Computed values

Within hybrid DFT (HSE06), Zn7HfPO4N5 [Cc] is found to have an E_form of -1.0 eV per atom.
Within DFT (r2SCAN), orthorhombic TaAsO₄ [No. 53] is found to have an E_form of -2.3 eV per atom.
Within r²SCAN+rVV10, monoclinic Y₆N₅ [No. 12] is found to have an E_form of -1.8 eV per atom.
SnGe4Si3 [I-42m] was studied in r²SCAN+rVV10, where its E_form equals 0.0 eV per atom.
triclinic Sc₆Nb₃C₈ [No. 2] was studied in DFT (r2SCAN), where its E_form equals -0.7 eV per atom.
monoclinic FeSbSe [No. 14] was studied in r²SCAN+rVV10, where its E_form equals -0.2 eV per atom.
Within r²SCAN+rVV10, Ta12SnSe3 [P4mm] is found to have an E_form of -0.3 eV per atom.
orthorhombic TiAu₂Al₅ [No. 51] was studied in DFT (r2SCAN), where its E_form equals -0.3 eV per atom.
Within DFT (r2SCAN), orthorhombic Ta₂Nb₅B₄C₄ [No. 71] is found to have an E_form of -0.8 eV per atom.
Within r²SCAN+rVV10, Tm2O2S [P-3m1] is found to have an E_form of -3.6 eV per atom.
Within hybrid DFT (HSE06), triclinic Ca₆Ge₈SbO₂₄ [No. 1] is found to have an E_form of -2.2 eV per atom.
Within DFT (r2SCAN), tetragonal Sc₃Ag₂Zn₂ [No. 139] is found to have an E_form of -0.3 eV per atom.
Within r²SCAN+rVV10, trigonal InRh₁₂Sb₁₀Se₁₃ [No. 143] is found to have an E_form of -0.6 eV per atom.
Within r²SCAN+rVV10, CuCd3 [P63/mmc] is found to have an E_form of 0.0 eV per atom.
rhombohedral Pb₂Co₃VF₁₂ [No. 146] was studied in hybrid DFT (HSE06), where its E_form equals -2.5 eV per atom.
Within optB86b-vdW, beta-germanium monotelluride is found to have an E_form of -0.1 eV per atom. Experiment gives GeTe (R3m) a formation enthalpy of -7.8 kcal/mol, or -0.169 eV/atom (298 K).
Within r²SCAN+rVV10, monoclinic HfW₃Cl₁₀ [No. 12] is found to have an E_form of -1.4 eV per atom.
Within DFT (r2SCAN), rhombohedral Pb₂CrTaO₆ [No. 148] is found to have an E_form of -2.2 eV per atom.
tetragonal Mn₄TiN₅ [No. 139] was studied in DFT (r2SCAN), where its E_form equals -0.9 eV per atom.
Within DFT (r2SCAN), monoclinic Co₃SeS₅ [No. 4] is found to have an E_form of -0.4 eV per atom.
orthorhombic Ta₂NbCdP₂S₂ [No. 31] was studied in DFT (r2SCAN), where its E_form equals -1.0 eV per atom.
Fe12O13 [P1] was studied in r²SCAN+U+rVV10, where its E_form equals -1.5 eV per atom.
orthorhombic ordered BeTe₀.₅Se₀.₅ [No. 33] was studied in hybrid DFT (HSE06), where its E_form equals -0.7 eV per atom.
orthorhombic BiHf₁₅Ti₇IrO₄₈ [No. 35] was studied in r²SCANh, where its E_form equals -3.4 eV per atom.
Within DFT (r2SCAN), orthorhombic ordered Ge₀.₅Si₀.₅O₂ [No. 65] is found to have an E_form of -2.3 eV per atom.
Within DFT (r2SCAN), hexagonal Sc₄Ti₃N₅ [No. 194] is found to have an E_form of -1.8 eV per atom.
Bi7As9O24 [P1] was studied in DFT (r2SCAN), where its E_form equals -1.3 eV per atom.
hexagonal ordered Ti₅Ge₁.₅Si₁.₅ [No. 189] was studied in DFT (r2SCAN), where its E_form equals -0.8 eV per atom.
Within r²SCAN+rVV10, PbTiGe4O12 [P-31m] is found to have an E_form of -2.0 eV per atom.
Within DFT (r2SCAN), rhombohedral CuZrNS [No. 166] is found to have an E_form of -1.3 eV per atom.
Within r²SCAN+U, Mg4Mo2O9 [C2/c] is found to have an E_form of -2.5 eV per atom.
Within r²SCANh, triclinic Ti₄Sn₁₄IrSbO₄₀ [No. 2] is found to have an E_form of -2.1 eV per atom.